Calculations on an O atom (bonded to 2 In, 1 Ga and 1 Zn; 3.21 Å from the defect) at an O vacancy (charge 0; the missing O was bonded to 1 Ga and 3 Zn; nearest metals Zn at 1.7 Å, Zn at 1.8 Å, Ga at 1.8 Å, Zn at 2.6 Å and In at 3.4 Å) in non-crystalline InGaZnO₄ with r²SCAN (remark: such values missed their lab check; a learned potential made the glass) yield a quadrupole coupling C_Q of ¹⁷O of -2.90 MHz and a field-gradient asymmetry η of 0.53.